DFT results

| formula | symmetry | case | theory | remark | result | observed |
|---|---|---|---|---|---|---|
| covellite CuS | P63/mmc | neutral S vacancy (4-fold site), 36-atom cell | PBE+D4 | - | density of states within about 0.4 eV of the Fermi level 0.398 states/eV per atom | - |
| monoclinic ordered Sc0.25In0.25Ga0.5N | P2/m | - | SevenNet-0 (machine-learned potential) | - | energy of formation -0.42 eV/atom | - |
| Ge3SSeTe | - | In_Ge (next to 3 Se) in a sheet, 1/12 substitution | rev-vdW-DF2 | - | lattice constant a 3.855 Å; height between the outermost atoms 9.435 Å; mean distance from the doped site to its 3 nearest neighbours 2.968 Å; change in area per atom 0.220 % | - |
| zinc-blende GaN | F-43m | (110) surface, 11.0 Å film | GLLB-SC | - | theoretical smallest direct gap 3.353 eV | bulk GaN (zincblende, F-43m): band gap = 3.3 eV (low temperature) |
| CuAl2-type AgIn2(101) slab | - | 6.7-Å-thick slab | DFT-PBE | - | work function 4.00 eV | - |
| ZnPbCl6 | - | sheet | DFT (r2SCAN) | - | electron affinity 6.23 eV | - |
| orthorhombic CoCuO4(100) slab | Cmmm | 9.1-Å-thick slab | revPBE | doubtful: the run may have ended in a false, metastable or unconverged electronic or spin state | density of states within about 0.2 eV of the Fermi level 0.732 states/eV per atom; spin polarisation near the Fermi level 12.02 %; largest spin moment on one atom 1.125 μB | - |
| tetragonal ordered BTa0.5Nb0.5O4 | I-4m2 | - | DFT-PBEsol | - | volume 8.8 Å³/atom | - |
| monoclinic BiIn2SbTe6 | Cm | - | PET-MAD-S 1.6+D3(BJ) (machine-learned potential) | - | volume 32.1 Å³/atom | - |
| C49 TiSi2(001) slab | - | 5.4-Å-thick slab | DFT-PBEsol | - | density of states within about 0.2 eV of the Fermi level 0.520 states/eV per atom | - |
| C | - | Ge_C in a sheet, 1/32 substitution | DFT-PBEsol | doubtful | electron affinity 4.26 eV | - |
| rutile MoO2(001) slab | - | 6.4-Å-thick slab | DFT-PBE | doubtful: the cells may differ in a second way, such as a distortion that only some of them made, so their differences needn't come from the stated change | mean distance to the nearest neighbour 1.872 Å; shortest distance between two atoms 1.851 Å | - |
| rhombohedral ordered In2Si0.5Ge1.5O7 | R-3m | - | SevenNet-0+D3(BJ) (machine-learned potential) | - | elastic Debye temperature 534.0 K | - |
| rhombohedral Hf2Ti2CN3 | R-3m | - | DFT-PBEsol | - | density of states within about 0.4 eV of the Fermi level 0.293 states/eV per atom | - |
| Cs3HF2 | Immm | (001) surface, 12.8 Å film | DFT-PBEsol | - | electron affinity 0.65 eV | - |
| Sc2InN3 | P-3m1 | neutral F interstitial, 24-atom cell | DFT-PBEsol | - | largest shift of a host atom 0.283 Å | - |
| GaSb | P4/mmm | (110) surface, 11.6 Å film | DFT-PBE | - | density of states within about 0.2 eV of the Fermi level 0.456 states/eV per atom | - |
| Ga2Al2SiO8 | C2/m | (001) surface, 22.3 Å film | DFT (LDA) | - | ionization energy 7.01 eV | - |
| monoclinic InTaS2Se2(001) slab | P2_1/c | 6.3-Å-thick slab | DFT-PBE | - | electron affinity 4.88 eV | - |
| trigonal Te(10-11) slab | - | 8.4-Å-thick slab | PET-MAD-S 1.6 (machine-learned potential) | - | surface energy 0.31 J/m2 | - |
| trigonal NbWS2Se2 | P3m1 | Fe_W, 1/4 substitution | PBE+D3(BJ) | - | density of states within about 0.4 eV of the Fermi level 0.503 states/eV per atom; spin polarisation near the Fermi level 18.76 %; net spin moment of the cell 1.334 μB; largest spin moment on one atom 1.532 μB | - |
| orthorhombic Mg3Zn4S3Se4 | Imm2 | - | DFT-PBEsol | - | energy of formation -0.97 eV/atom | - |
| monoclinic PdAg2 | C2/m | - | DFT-PBEsol | - | volume 15.8 Å³/atom | - |
| trigonal ordered In0.5Al0.5Sb(11-20) slab | P3m1 | 8.9-Å-thick slab | PET-OMat-S (machine-learned potential) | - | surface energy 0.37 J/m2 | - |
| CoSb3 | Im-3 | neutral Sb vacancy, 32-atom cell | DFT (r2SCAN) | - | mean outward shift of the defect site's first shell of neighbours 0.059 Å; largest shift of a host atom 0.379 Å | - |
| Mg3ZnO4 | Pm | - | DFT (r2SCAN) | - | theoretical widest gap near the Fermi level 3.159 eV; theoretical gap between filled and empty levels 3.159 eV | - |
| La4HfZr3O14 | R-3m | - | DFT (r2SCAN) | - | lattice constant a 7.638 Å; lattice constant c 18.72 Å | - |
| Sb3GaSe4Te2 | - | atomically thin sheet | DFT-PBE | doubtful | ionization energy 5.09 eV | - |
| trigonal In2GaAs2Sb(11-20) slab | P3m1 | 4.3-Å-thick slab | DFT-PBEsol | - | electron affinity 3.74 eV | - |
| tetragonal RuNiSi2(110) slab | P4/mmm | 6.2-Å-thick slab | DFT-PBEsol | - | surface energy 1.30 J/m2 | - |
| SrPtIn2 | Cmcm | (001) surface, 12.0 Å film | PET-OMat-S (machine-learned potential) | - | surface energy 0.74 J/m2 | - |
| Sn4SiGe3O16 | Imm2 | - | DFT-PBE | - | mean distance from Si to its 6 nearest neighbours 1.868 Å | - |